Rb2Ni2ZnO4 (C2/c) was studied in r2SCAN, where its computed gap between filled and empty bands at the mesh's k-points, which can be wider than the band gap (0 if under 0.1 eV) equals 1.24 eV.

Within PBE+U, orthorhombic CrCs2O3 (Cmce) is found to have a computed gap between filled and empty bands at the mesh's k-points, which can be wider than the band gap (0 if under 0.1 eV) of 1.92 eV.

Within r2SCAN, tetragonal CoCr8Fe3O16 (P-4m2) is found to have a computed gap between filled and empty bands at the mesh's k-points, which can be wider than the band gap (0 if under 0.1 eV) of 0.00 eV.

trigonal Ba2FeIrO6 (P-3m1) was studied in r2SCAN, where its computed gap between filled and empty bands at the mesh's k-points, which can be wider than the band gap (0 if under 0.1 eV) equals 0.00 eV.

Within PBE+U, KMnNiF6 (Imma) is found to have a computed gap between filled and empty bands at the mesh's k-points, which can be wider than the band gap (0 if under 0.1 eV) of 1.86 eV.

Within r2SCAN, tetragonal O12Sr4TlV3 (I4/mmm) is found to have a computed gap between filled and empty bands at the mesh's k-points, which can be wider than the band gap (0 if under 0.1 eV) of 0.31 eV.

monoclinic KNiO4S (C2/m) was studied in r2SCAN, where its computed gap between filled and empty bands at the mesh's k-points, which can be wider than the band gap (0 if under 0.1 eV) equals 0.53 eV.

tetragonal Ag2GeMnO5 (P4/nmm) was studied in PBE+U, where its computed gap between filled and empty bands at the mesh's k-points, which can be wider than the band gap (0 if under 0.1 eV) equals 0.00 eV.

orthorhombic HfMn6Ti4Zr5 (Amm2) was studied in PBE, where its computed gap between filled and empty bands at the mesh's k-points, which can be wider than the band gap (0 if under 0.1 eV) equals 0.00 eV.

orthorhombic F7FeIn2Ni (Imm2) was studied in r2SCAN, where its computed gap between filled and empty bands at the mesh's k-points, which can be wider than the band gap (0 if under 0.1 eV) equals 0.86 eV.

Within PBE+U, monoclinic F5HgV (C2/c) is found to have a computed gap between filled and empty bands at the mesh's k-points, which can be wider than the band gap (0 if under 0.1 eV) of 1.39 eV.

Within PBE+U, FeRhF5 (C2/c) is found to have a computed gap between filled and empty bands at the mesh's k-points, which can be wider than the band gap (0 if under 0.1 eV) of 0.87 eV.

Within PBE+U, rhombohedral NiO8Tl2V3 (R-3m) is found to have a computed gap between filled and empty bands at the mesh's k-points, which can be wider than the band gap (0 if under 0.1 eV) of 0.00 eV.

Within r2SCAN, orthorhombic MnO7Sn2Sr (Ama2) is found to have a computed gap between filled and empty bands at the mesh's k-points, which can be wider than the band gap (0 if under 0.1 eV) of 1.37 eV.

EuPt2C (P6222) was studied in PBE+U, where its computed gap between filled and empty bands at the mesh's k-points, which can be wider than the band gap (0 if under 0.1 eV) equals 0.00 eV.

orthorhombic BaLa2Mn2O7 (Cmcm) was studied in PBE+U, where its computed gap between filled and empty bands at the mesh's k-points, which can be wider than the band gap (0 if under 0.1 eV) equals 0.00 eV.

LaCrGe3 (P63/mmc) was studied in PBE, where its computed gap between filled and empty bands at the mesh's k-points, which can be wider than the band gap (0 if under 0.1 eV) equals 0.00 eV.

MnFeV3O10 (C2/m) was studied in r2SCAN, where its computed gap between filled and empty bands at the mesh's k-points, which can be wider than the band gap (0 if under 0.1 eV) equals 0.00 eV.

cubic F6Hg2Mn2O (Fd-3m) was studied in PBE+U, where its computed gap between filled and empty bands at the mesh's k-points, which can be wider than the band gap (0 if under 0.1 eV) equals 0.00 eV.

rhombohedral CoGd6Pt7 (R-3) was studied in PBE+U, where its computed gap between filled and empty bands at the mesh's k-points, which can be wider than the band gap (0 if under 0.1 eV) equals 0.00 eV.

Within r2SCAN, Rb4CdCo3F12 (P1) is found to have a computed gap between filled and empty bands at the mesh's k-points, which can be wider than the band gap (0 if under 0.1 eV) of 1.57 eV.

Within PBE+U, monoclinic Fe5Li6O12Ti (C2) is found to have a computed gap between filled and empty bands at the mesh's k-points, which can be wider than the band gap (0 if under 0.1 eV) of 1.95 eV.

orthorhombic F7FeK2Mn (Imma) was studied in PBE+U, where its computed gap between filled and empty bands at the mesh's k-points, which can be wider than the band gap (0 if under 0.1 eV) equals 2.08 eV.